Simulation summary

Task: estimate the PBEsol result for TaZrSi₂ (R-3m, no. 166) (ε_biax = +2% in the (0001) plane, all other strains zero).
Answer: DOS at the Fermi level 0.609 states/eV per atom, strain energy per atom 12.90 meV/atom and average in-plane stress (tensile positive) 5.618 GPa